formula, space group, functional, volume per atom [Å³ per atom]
triclinic Bi2Sb4As3Se3, P-1, MACE-MPA-0 (machine-learned potential), 27
tetragonal Zr2AuGa, I4/mmm, DFT (r2SCAN), 19